Computed values

## Na2LiHSe2 in R3m
DFT (PBE) results
magnetic moment: 0.0 μB/atom

## SrGa in Cmcm
PBEsol with the coupling to phonons results
Sommerfeld coefficient γ: 6.61 mJ/(mol K²)

## KNa₂(BF₄)F₂ in I4̄m2
r2SCAN+rVV10 results
remark: without LO-TO splitting
highest zone-center phonon: 1124 cm-1

## Tl3VO3S in P63
r2SCAN meta-GGA results
volume: 26 Å³/atom

## Sm₃TaO₇ in Amm2
DFT (PBEsol) results
least principal strain coefficient in a field along the polar axis: -7.1 pC/N
largest coupling of a shear thickness vibration: 11.0 %
largest transverse coefficient e31,f of a clamped film: 1.84 C/m²
largest harvesting figure e31,f²/ε: 13.9 GPa

## CsGaO₂ in C2/c
r2SCAN meta-GGA results
formation energy: -1.9 eV/atom

## sulfuric anhydride in P2₁/c
r2SCAN+D4 results
magnetic moment: 0.0 μB/atom

## HgSnF₆ in R3̄
r2SCAN meta-GGA results
remark: with a line 81% as strong at 247 cm⁻¹
strongest Raman line between 120 and 400 cm⁻¹: 189 cm⁻¹

## ThC₄ in C2/m, compare: mixture
RPBE results
volume in RPBE: 12.41 Å³ per atom
formation energy in RPBE: -0.029 eV per atom

## Li₂CaTeI₂ in I4/mmm
an optimally tuned hybrid (PBE-based, with a spin-orbit correction) results
theoretical excess of the least direct gap over the band gap, by the optimally tuned hybrid: 0.02 eV

## Y2BiI in P4/mmm
r2SCAN meta-GGA results
formation energy: -0.9 eV/atom

## PdAu₂ in Immm
r2SCAN meta-GGA results
formation energy: -0.1 eV/atom